We ran r2SCAN meta-GGA on Hf₂Sb₃Zr₃ (space group #193) and found that its formation enthalpy is -0.67 eV/atom.
When Be₃KLi₂P₃ (space group #194) (compare: mixture) is calculated with PBEsol against the same mixture, the energy above the competing phase assemblage at the GGA-PBEsol level is 42 meV/atom.
We ran an optimally tuned hybrid on metaboric acid (HBO₂) (space group #19) and found that its theoretical band gap is 10.83 eV.
We ran DFT (PBEsol) on NaGeAsO5 (space group C2/c) and found that its formation enthalpy is -1.57 eV/atom.
We ran DFT (PBE) on LiEuH3 (space group Pm-3m) and found that its net magnetic moment μ is 1.40 μB/atom.
When NaAlSnS4 (space group I-4) is calculated with r2SCAN meta-GGA, the density ρ is 2.75 g/cm3, the energy above the convex hull of competing phases is 32 meV/atom and the atomisation energy per atom is 3.81 eV/atom.
We ran r2SCAN+rVV10 on lithium hexafluorostannate (Li₂SnF₆) (space group #148) and found that its density ρ is 3.90 g/cm3, its energy above the convex hull of competing phases is 108 meV/atom and its atomisation energy per atom is 4.26 eV/atom.
When Li₄O₆RuTl (space group #5) is calculated with r2SCAN meta-GGA, the max. atomic moment is 1.59 μB, the saturation magnetization is 0.00 T and the ferromagnetic stabilization energy relative to the lowest competing magnetic order is -42.5 meV per magnetic atom.
When Cu₃Mg₂Si (space group #166) is calculated with DFT (PBE), the bulk modulus K is 100 GPa.
When Nb₉Se (space group #123) is calculated with r2SCAN+rVV10, the net magnetic moment μ is 0.00 μB/atom.
When H₃PaRu (space group #63) is calculated with r2SCAN meta-GGA, the max. atomic moment is 0.50 μB, the saturation magnetization is 0.18 T, the spin polarization ratio at the Fermi energy (absolute value) is 35 % and the ferromagnetic stabilization energy relative to the lowest competing magnetic order is 11 meV per magnetic atom.
We ran PBEsol+DMFT at 600 K, paramagnetic on stannite copper cobalt germanium sulfide and found that its maximum instantaneous local moment along a single axis (DMFT) is 2.85 μB, its largest long-time local moment (z component, paramagnetic DMFT) is 2.8 μB and its DMFT band gap in the paramagnetic phase is 1.2 eV.
When BaO₆SrZr₂ (space group #121) is calculated with HSE06 hybrid DFT, the theoretical band gap is 5.05 eV.
We ran r2SCAN meta-GGA on Al₂PtSc (space group #63) and found that its formation enthalpy is -1.05 eV/atom.
When ditellurium chloride (Te₂Cl) (space group #69) is calculated with r2SCAN+D4, the formation enthalpy is -0.22 eV/atom.
We ran r2SCAN meta-GGA on Al₂O₅Sr₂ (space group #46) and found that its density ρ is 4.59 g/cm3 and its atomisation energy per atom is 5.99 eV/atom.
We ran r2SCANh on Ac₂F₆SeSr (space group #164) and found that its theoretical band gap is 4.72 eV.
When Os₂U (space group #194) is calculated with r2SCAN meta-GGA, the density ρ is 19.35 g/cm3, the energy above the convex hull of competing phases is 27 meV/atom, the atomisation energy per atom is 7.39 eV/atom and the DOS at the Fermi level is 1.13 per eV per atom. Measurements on Os2U (MgCu2 type (C15), Fd-3m) find a density of 19.42 g/cm³ (297 K, X-ray powder diffraction).
When yttrium triformate (Y(HCO₂)₃) (space group #160) is calculated with r2SCAN meta-GGA, the net magnetic moment μ is 0.00 μB/atom.
When Pt₃Sc₂Zn (space group #11) is calculated with r2SCAN meta-GGA, the volume is 17.4 Å3/atom.
When Be5Al3B4 (space group P-43m) is calculated with DFT (PBE), the formation enthalpy is -0.03 eV/atom.
We ran r2SCAN meta-GGA on RhSbTe (space group P213) and found that its formation enthalpy is -0.56 eV/atom.
We ran r2SCAN+rVV10 on Ba₂CoSe₆Ta (space group #164) and found that its net magnetic moment μ is 0.00 μB/atom.
When BK₃P₂ (space group #15) is calculated with r2SCAN meta-GGA, the formation enthalpy is -0.55 eV/atom.